DFT results

r2SCAN predicts that LaCoCuAl5 in Imm2 has a mean atoms-in-molecules (AIM) charge on La of 1.44 e, a mean atoms-in-molecules (AIM) charge on Co of -3.92 e, a mean atoms-in-molecules (AIM) charge on Cu of -2.91 e and a mean atoms-in-molecules (AIM) charge on Al of 1.08 e.